Simulation summary

formula, case, functional, remark, result
amorphous SiO2 with 4.1 OH per nm², "etch step (*O)2Si(OH)2 + HF(g) + HF(g) → (*O)SiF(OH)2 + *OH + HF(g) (HF breaking the Si-O back bond, with a second HF as the proton's relay), at a site where one Si atom starts bonded to O at 1.60, O at 1.63, O at 1.64, O at 1.64 Å, 1.45 nm² cell", rev-vdW-DF2//r²SCAN+rVV10, "not checked against measurements; one patch of a glass that a learned potential made; one site of one small amorphous model; the surface is metastable, as it has a lower form", "coadsorption energy of the two molecules before reaction (negative = bound) -1.27 eV; ΔE_rxn (separated reactants → separated products) -0.44 eV; ΔE (separated reactants → separated products, best site) -0.81 eV; final-state energy before desorption, relative to the separated reactants -0.66 eV"
H-covered diamond(111), "neutral N atom on C's site, cell area 0.88 nm²", r²SCAN+rVV10, a carrier lies partly on the slab's underside, "change in the cell's outward dipole (with N in the top atomic layer, without that site's H, from the slab with N in the eighth atomic layer) -0.20 e Å"